{"formula": "D1a Ni4Mo (110) surface", "case": "4.1 Å thick film", "xc": "vdW-DF2", "work function [eV]": 4.51}
{"formula": "MoSSe", "case": "chlorine-on-selenium substitution in a sheet, 8.33% Cl substitution", "xc": "r²SCAN", "remark": "doubtful: a missing or small moment may come from starting with too little spin, or none", "work function [eV]": 4.15}
{"formula": "ZrTiCN (110) surface", "sg": "P4/mmm, no. 123", "case": "9.0 Å thick film", "xc": "r²SCAN", "work function [eV]": 3.04}
{"formula": "Ni2CoSi6 (001) surface", "sg": "Immm, no. 71", "case": "22.9 Å thick film", "xc": "r²SCAN", "work function [eV]": 4.88}
{"formula": "VCl3 (vanadium(III) chloride)", "sg": "R-3, no. 148", "case": "nanosheet, 1L", "xc": "PBE+D3(BJ)", "work function [eV]": 5.86}
{"formula": "ordered W0.5Mo0.5Si2", "case": "thin (100)-oriented layer, ~8 Å thick ({001} of the parent tetragonal lattice), outermost Si replaced by As", "xc": "LDA+SOC", "work function [eV]": 4.97}
{"formula": "B11 AgZr (001) surface", "sg": "P4/nmm, no. 129", "case": "19.6 Å thick film", "xc": "GGA-PBEsol", "work function [eV]": 4.06}
{"formula": "Ti2SiGe", "case": "(100) film, about 7 Å thick (on the ordered crystal's own axes), with Nb for the outermost Ti", "xc": "GGA-PBEsol", "work function [eV]": 4.21}
{"formula": "ordered W0.5Mo0.5 (001) surface", "sg": "Imma, no. 74", "case": "13.3 Å thick film", "xc": "GGA-PBEsol", "work function [eV]": 4.78}
{"formula": "Pt2GeSi", "case": "(010) film, about 12 Å thick (on the ordered crystal's own axes), with Sn for the outermost Ge", "xc": "GGA-PBE", "work function [eV]": 4.40}
{"formula": "Ti3CN2", "sg": "C2/m", "case": "(100) surface, 4.5 Å film", "xc": "DFT-LDA", "work function [eV]": 4.08}
{"formula": "AlSc2 (11-20) surface", "sg": "P6_3/mmc, no. 194", "case": "9.8 Å thick film", "xc": "DFT-LDA", "work function [eV]": 3.87}